DFT results

DD-RSH-CAM gives the point defect H_i in NaDySe2 in R-3m (remark: 4f levels left out) a (+1/-1) transition level above the valence band of 1.86 eV and a (+1/-1) transition level below the conduction band of 1.24 eV. r2SCAN with HSE06 band edges gives the point defect V_S in Na2Ba2UO2S4 in P-1 (2i site at (0.32, 0.66, 0.82), under the growth conditions most favorable for the defect) (remark: further charges may be stable) a ΔHf (EF = E_VBM + Eg/2) of 1.00 eV. HSE06 gives the tetragonal lanthanum vanadate (110) surface (2 O termination above LaV, from the bulk band edges) an ionization energy of 8.41 eV. HSE06 gives the chalcopyrite zinc tin arsenide (110) surface (As termination above ZnSn, from the bulk band edges) an ionization energy of 5.20 eV. r²SCAN predicts that the L21 AgAuZn2 (110) surface (AgAuZn2 termination above AgAuZn2) has a specific surface energy of 0.95 J/m^2. HSE06 gives the GaSbS3 (111) surface in Pnma (S termination above Sb, S and S, from the bulk band edges) an electron affinity (EA) of 4.58 eV. r²SCAN gives the Ga2GeO4 (120) surface in Ama2 (half a layer of O termination above O and Ga, from the bulk band edges) an electron affinity (EA) of 2.99 eV. r2SCAN+rVV10 with HSE06 band edges predicts that the point defect V_H in C8H20Cl4N2Pb in P21/c (atomic position 4e: 0.48, 0.71, 0.28) (remark: further charges may be stable; By its imaginary polar vibration the perfect crystal would distort at 0 K, and these numbers are for the undistorted form) has a (+1/0) donor level above the valence band of 0.68 eV, a (+1/0) donor level below the conduction band of 3.21 eV, a (0/-1) acceptor level above the valence band of 3.82 eV and a (0/-1) acceptor level below the conduction band of 0.07 eV. r2SCAN+rVV10 gives a random mixed crystal of ZnS0.111Te0.889 in F-43m a cell volume per atom of 27.0 A^3/atom. HSE06 predicts that the (101) surface of tetragonal CsAuI3 perovskite in I4/mmm (ending in half a plane of Cs over I, from the bulk band edges) has an electron affinity (EA) of 4.94 eV. r²SCAN gives a random mixed crystal of Ni0.5Co0.5Si in P213 a formation enthalpy of -0.44 eV per atom. r2SCAN with HSE06 band edges predicts that the point defect F_O in AgZnAsO4 in I-4 has a PL FWHM (300 K, hole capture, initial charge -1) of 0.44 eV. r²SCAN gives the Zr2NbPd (100) surface in P4/mmm (half a layer of Zr termination above NbPd) a perpendicular relaxation of the outermost zirconium atoms away from the slab's central plane of -0.23 Å. HSE06 gives the La3ZnAlS7 (0001) surface in P63 (Al termination above 3 S (out of 4 S) and Zn, from the bulk band edges) an ionization energy of 6.63 eV. r2SCAN+rVV10 with HSE06 band edges predicts that the point defect Mg_Al in Ba2YAlSe5 in P-1 (remark: further charges may be stable) has a (0/-1) acceptor level above the valence band of 0.68 eV and a (0/-1) acceptor level below the conduction band of 1.86 eV. r²SCAN predicts that the Zr4N3 (100) surface in C2/m (N termination above 2 Zr and, on the other side, 2 Zr termination above 2 N) has a surface energy averaged over both terminations of 2.46 J/m^2 and an average isotropic surface stress (positive = tensile) of 0.3 N/m. r2SCAN with HSE06 band edges predicts that the point defect F_O in calcium pyrovanadate in C2/m (4i site at (0.39, 0, 0.71)) (remark: further charges may be stable) has a PL FWHM (300 K, hole capture, initial charge 0) of 0.71 eV. r2SCAN+rVV10 with HSE06 band edges gives Sb on Sn's site in 1T-SnSe2 in P-3m1 (in the growth that favours it most) a formation energy (charge +1, Fermi level at VBM) of -0.47 eV, a formation energy (charge 0, Fermi level at VBM) of 0.29 eV and a formation energy (charge -1, Fermi level at VBM) of 1.33 eV. r²SCAN predicts that the yttrium carbodiimide (100) surface in C2/m (N termination above C, from the bulk band edges) has an electron affinity (EA) of 3.03 eV. HSE06 predicts that the (110) surface of SnVO4 in Cmmm (ending in O over V, from the bulk band edges) has an electron affinity (EA) of 5.24 eV. r2SCAN with HSE06 band edges predicts that O on N's site in Cs(NH3)NH2 in Pnma (site 4c at 0.49 0.25 0.74, in equilibrium with the phases into which the crystal would decompose) has a ΔHf (EF = E_VBM + Eg/2) of -0.03 eV. r²SCAN predicts that a dilute solid solution of aluminum in titanium silicocarbide MAX phase (remark: it replaces Si) has a heat of solution ΔH_sol at the solubility limit of -0.07 eV and a ΔV of 2.8 Å³ per solute atom. r²SCAN predicts that the (0001) surface of Cr2P in P-62m (ending in Cr3P over Cr3P2) has a WF of 3.67 eV. r2SCAN+rVV10 predicts that the (101) surface of Ba2MnS3 in Pnma (ending in Mn over 2 S) has a perpendicular relaxation of the outermost manganese atoms away from the slab's central plane of -0.35 Å.